DFT results

DD-PBE0 on HSE06 geometries predicts that the Sn-Y pair (SnHf–YHf) in m-HfO2 (charge +1, spin 1, about C1 symmetry, nucleus: O with 2 Hf at 2.11 to 2.20 Å and 1 Y at 2.25 Å, with the most spin) has a ¹⁷O isotropic hyperfine coupling constant of -20.1 MHz, an A_dip(¹⁷O) (A∥ = A_iso + 2A_dip) of -57.5 MHz, an e²qQ/h for ¹⁷O of -13.8 MHz and an integrated spin magnetization in the atom's Voronoi volume of 0.768 electrons.
DD-PBE0 on HSE06 geometries predicts that the C-Si pair (CAl–SiAl) in alpha-Al2O3 (charge -1, spin 1/2, about C1 symmetry, nucleus: O with 3 Al at 1.76 to 1.84 Å, 2.29 Å from the atom with the most spin) has a ¹⁷O isotropic hyperfine coupling constant of -74.8 MHz, an A_dip(¹⁷O) (A∥ = A_iso + 2A_dip) of -15.7 MHz, an e²qQ/h for ¹⁷O of 3.15 MHz and an integrated spin magnetization in the atom's Voronoi volume of 0.090 electrons.